## AlN, Ca_Al–Hf_Al, q = -1, S = 1/2, approximately C1 symmetry
DD-PBE0 on HSE06 geometries results
N↑ − N↓ summed over all Al atoms: 0.32 electrons
N↑ − N↓ summed over all Ca atoms: 0.05 electrons
N↑ − N↓ summed over all Hf atoms: 0.31 electrons
N↑ − N↓ summed over all N atoms: 0.32 electrons